Simulation summary

The (10-11) surface of hexagonal diamond Si in P63/mmc (10.3 Å film, hydrogen-capped) was studied in HSE06, where its E_vac − E_VBM equals 4.99 eV.
A (100)-oriented slab of CsBi2F7 (ca. 7 Å thick, in the ordered crystal's own setting, outermost F sites occupied by Cl) was studied in HSE06, where its E_vac − E_VBM equals 8.04 eV.
Within LDA, the (100) surface of TlInF3 in I4/mmm (8.6 Å film) is found to have an E_vac − E_VBM of 5.89 eV.
a TeSe5(100) slab in C2, #5 (10.5 Å slab) was studied in PBEsol, where its E_vac − E_VBM equals 5.71 eV.
Within r²SCAN+rVV10, a Mg2Cd2S3Te(11-20) slab in R3m, #160 (8.4 Å slab) is found to have an E_vac − E_VBM of 5.97 eV.
a Li3ClI2(100) slab in Imm2, #44 (8.6 Å slab) was studied in vdW-DF-cx, where its E_vac − E_VBM equals 6.57 eV.
Within PBEsol+D3, a RbSb2Se4(110) slab in P-1, #2 (10.6 Å slab) is found to have an E_vac − E_VBM of 4.43 eV.
The (100) surface of NaNpCO5 in Pmn21 (4.9 Å film) was studied in HSEsol, where its E_vac − E_VBM equals 5.55 eV.
Within HSE06, the (010) surface of TlAuI6 in C2/m (11.2 Å film) is found to have an E_vac − E_VBM of 6.57 eV.
Within HISS, the (010) surface of MgHgS2 in Cm (3.8 Å film) is found to have an E_vac − E_VBM of 6.88 eV.
Within MGGAC, the (001) surface of BaTeSe2 in C2/c (3.6 Å film) is found to have an E_vac − E_VBM of 5.08 eV.
Within r²SCAN+D3(BJ), a NaLiZnO2(100) slab in C2/m, #12 (21.1 Å slab) is found to have an E_vac − E_VBM of 4.13 eV.
Within GAM, a Ga5N2P2As(100) slab in Imm2, #44 (7.3 Å slab) is found to have an E_vac − E_VBM of 4.59 eV.
a Rb2PtAs2(100) slab in Cmcm, #63 (13.2 Å slab) was studied in r²SCAN, where its E_vac − E_VBM equals 2.12 eV.
A (010)-oriented surface of sanguite (potassium trichloridocuprate(II)) (13.7 Å slab) was studied in PBEsol+D3(BJ) (remark: not the ground state; doubtful), where its E_vac − E_VBM equals 5.16 eV.
Within HSE06+D3, a nanosheet of Hf3Zr2S9Te in Cm, #8 (2 ML) (remark: doubtful) is found to have an E_vac − E_VBM of 5.70 eV.
Within optB88-vdW, a nanosheet of Sn2PtS5Se (remark: doubtful) is found to have an E_vac − E_VBM of 6.57 eV.
Within r²SCAN, the (11-20) surface of GaAl2BP4 in P3m1 (7.4 Å film) is found to have an E_vac − E_VBM of 5.57 eV.
a Ga3AlAs3Sb(11-20) slab in R3m, #160 (10.2 Å slab) was studied in r²SCAN, where its E_vac − E_VBM equals 5.07 eV.
A (100)-oriented surface of SrS3 (strontium trisulfide) in Aea2, #41 (13.5 Å slab) was studied in LDA, where its E_vac − E_VBM equals 4.62 eV.
Within r²SCAN, a Mg2CdSe2Te(100) slab in Cmc21, #36 (6.5 Å slab) is found to have an E_vac − E_VBM of 6.03 eV.
Within r²SCAN, a (001)-oriented surface of LiAlH4 (lithium alanate) in I41/a, #88 (13.0 Å slab) is found to have an E_vac − E_VBM of 6.85 eV.
Within r²SCAN+rVV10+SOC, a nanosheet of BiAs3S6 in P21/m, #11 (1 ML) is found to have an E_vac − E_VBM of 5.47 eV.
an In5As2Sb3(010) slab in Cm, #8 (4.5 Å slab) was studied in PBEsol, where its E_vac − E_VBM equals 4.93 eV.